Calculated properties

transition-state theory on r2SCAN+rVV10 (no better than guessing on published processes) predicts that the initial uptake of bis(ethylcyclopentadienyl)ruthenium after the inhibitor isopropanol (100 Pa; a layer with a one-molecule gap in each cell wherever it stays) on clean (100) face of TiN versus amorphous Si3N4 carrying 4.3 NH2 and 4.3 NH groups per square nanometer (precursor at 10 Pa) (remark: this method missed its lab check on sticking probabilities; first steps on ideal surfaces, not a film's selectivity; one patch of a glass that a learned potential made; the slab has a lower form; this approach missed its lab check on selectivity; uptake on Si3N4 is rough; uptake on TiN(100) is rough) has an orders of magnitude in uptake-rate ratio, TiN(100) over Si3N4, at 150 °C of 3.0, an orders of magnitude in uptake-rate ratio, TiN(100) over Si3N4, at 250 °C of 2.5 and an orders of magnitude in uptake-rate ratio, TiN(100) over Si3N4, at 350 °C of 2.2.